Simulation summary

wurtzite AlN (space group P63mc), C on N's site next to Li on Al's site, charge 0, spin 1/2, about Cs symmetry, nucleus: Al with 3 N at 1.84 to 2.01 Å, 1 C at 1.90 Å and 2 Al at 2.53 Å, 1.9 Å from the atom with the most spin | PBEsol on HSE06 geometries (remark: this charge is never the stable one; the isotropic part lacks core polarization) | a_iso(²⁷Al): -27.6 MHz | ²⁷Al anisotropic hyperfine constant b (A∥ = a + 2b): -0.56 MHz
theta-Al₂O₃ (space group C2/m), H at an interstitial site paired with H at an interstitial site, charge -1, spin 1/2, about C1 symmetry, nucleus: Al with 4 O at 1.76 to 1.83 Å and 1 H at 2.00 Å, 2.0 Å from the atom with the most spin | r²SCAN on HSE06 geometries (remark: this charge is never the stable one; the isotropic part lacks core polarization) | a_iso(²⁷Al): 11.2 MHz | ²⁷Al anisotropic hyperfine constant b (A∥ = a + 2b): 7.42 MHz